Computed values

| Formula | Space group | System | Method | Result |
|---|---|---|---|---|
| Ba3Sr6Zn | P-3m1, #164 | - | DFT-r2SCAN | nearest neighbours (Sr–Zn) 3.22 Å; nearest neighbours (Sr–Sr) 4.35 Å; nearest neighbours (Ba–Sr) 4.43 Å; nearest neighbours (Ba–Ba) 4.44 Å |
| CaIn4SnSe8 | R3m | - | r²SCAN+rVV10 | electrons per atom (filled shells, Se 4p) 4.6; band centre from the Fermi level (filled shells, Se 4p) -3.18 eV |
| C5H4O3N2 | Cmc2_1, #36 | - | r²SCAN+rVV10 | distance to the next valence band 0.00 eV |
| C16H17BrO4 | P2_1, #4 | - | r²SCAN+rVV10 shifted to the HSE06 gap | refractive index at long wavelengths 1.68; electronic permittivity 2.84; refractive index at 589 nm 1.72; birefringence at long wavelengths 0.146; birefringence at 589 nm 0.149; Abbe number 26 |
| Ir2Zn3Al8 | Cmmm, #65 | - | DFT-r2SCAN | wavelength (dip in reflectance) 610 nm; reflectance (dip in reflectance) 48 % |
| RaCa(BO3)F | Cm, #8 | - | DFT-r2SCAN | calculated least direct gap with spin-orbit coupling 4.17 eV |
| RbKMnCl4 | P21/m | - | r²SCAN+U+rVV10 | nearest neighbours (Mn–Cl) 2.35 Å; nearest neighbours (K–Cl) 3.14 Å; nearest neighbours (Rb–Cl) 3.23 Å |
| Ag6BrF7 | R3, #146 | - | r²SCAN shifted to the HSE06 gap | calculated onset above band gap 0.03 eV; onset of direct absorption at 10 per μm 0.33 eV; direct absorption at 589 nm 15 per μm; efficiency of an ideal solar cell 0.5 μm thick by direct absorption 4.0 % |
| Cs4SrHg3F12 | Im-3m, #229 | - | DFT-r2SCAN | calculated band gap with spin-orbit coupling 2.11 eV |
| FrAcSe2 | R-3m | - | r²SCAN+rVV10 | electron mass (in the ab plane) 0.49 m_e; electron mass (along c) 0.57 m_e |
| La2Rh5Ga2Sn | P4/mbm, #127 | - | DFT-r2SCAN | field gradient Vzz (La) 15.2 ×10²¹ V/m²; field gradient's asymmetry (La) 0.48; quadrupole coupling size (La) 75.8 MHz; highest NQR line (La) 15.9 MHz; field gradient Vzz (Ga) -4.93 ×10²¹ V/m²; field gradient's asymmetry (Ga) 0.09 |
| Sr8Rh3TaO16 | I-4, #82 | - | DFT-r2SCAN | mean Bader basin volume (Sr) 16.5 Å³; mean Bader basin volume (Rh) 10.7 Å³; mean Bader basin volume (Ta) 8.6 Å³; mean Bader basin volume (O) 13.5 Å³ |
| SrAu4Bi | F-43m | - | DFT-r2SCAN | electrons per atom (filled shells, Au 5d) 9.8; band centre from the Fermi level (filled shells, Au 5d) -4.28 eV; electrons per atom (filled shells, Bi 6s) 1.9; band centre from the Fermi level (filled shells, Bi 6s) -10.85 eV; electrons per atom (filled shells, Bi 6p) 3.8; band centre from the Fermi level (filled shells, Bi 6p) -2.50 eV |
| ScMg2Ni | I4/mmm, #139 | - | DFT-r2SCAN | unscreened plasma energy of free electrons 4.88 eV; least unscreened plasma energy over polarisations 4.41 eV; lowest plasmon 12.94 eV; plasmonic quality −ε1/ε2 at 633 nm 0.30; sunlight absorbed by an opaque piece 34 %; daylight through a 10 nm film 33 % |
| Ag3CuSb3Se8 | R-3m, #166 | Sb-121 Moessbauer spectrometry | DFT-r2SCAN | isomer shift against InSb (Sb) -5.63 mm/s; quadrupole coupling (Sb) -1.88 mm/s; field gradient Vzz (Sb) 4.28 ×10²¹ V/m²; field gradient's asymmetry (Sb) 0.23 |
| Y2W2C3 | C2/m, #12 | - | DFT-r2SCAN | interband ε2 (0.5 eV) 32; interband ε2 (0.75 eV) 29; interband ε2 (1 eV) 24; interband ε2 (1.25 eV) 22; interband ε2 (1.5 eV) 18; interband ε2 (2 eV) 15 |
| Na2Sc2ZrS6 | C2/m, #12 | - | DFT-r2SCAN | volume 22 Å³ per atom |
| TlIn2PaCl8 | P2/m, #10 | - | r²SCAN + spin-orbit coupling | valence spin splitting 0.00 meV; valence spin splitting coefficient α 0.00 eV Å; conduction spin splitting 0.00 meV; conduction spin splitting coefficient α 0.00 eV Å |
| Ag4ZnAl2 | R-3m, #166 | - | DFT-r2SCAN | permittivity at 633 nm (ε1) -10; permittivity at 633 nm (ε2) 6.8 |
| Mn5Fe2 | C2/c, #15 | - | DFT-r2SCAN | elastic constant (C44) 37.2 GPa; elastic constant (C55) 99.1 GPa; elastic constant (C66) 50.9 GPa; elastic constant (C15) 6.4 GPa; elastic constant (C25) 6.9 GPa; elastic constant (C35) -4.9 GPa |
| NaPtPuO6 | P-31c, #163 | - | r²SCAN shifted to the HSE06 gap | calculated onset above band gap 0.09 eV; onset of direct absorption at 10 per μm 2.27 eV; direct absorption at 589 nm 0.00 per μm; efficiency of an ideal solar cell 0.5 μm thick by direct absorption 18.4 % |
| Mg3HfZr3 | P6_3/m, #176 | - | DFT-r2SCAN | elastic constant (C11) 129 GPa; elastic constant (C12) 52.8 GPa; elastic constant (C13) 36.8 GPa; elastic constant (C33) 143 GPa; elastic constant (C44) 37.0 GPa |
| C6H12N2S4 | C2/m | - | r²SCAN+rVV10 shifted to the HSE06 gap | refractive index at 589 nm (along b) 1.64; refractive index at 589 nm (at 26° from a) 1.98; refractive index at 589 nm (at 53° from c) 2.23 |
| Mg3Ni4Al | P4/mmm, #123 | - | DFT-r2SCAN | wavelength (dip in reflectance) 390 nm; reflectance (dip in reflectance) 38 % |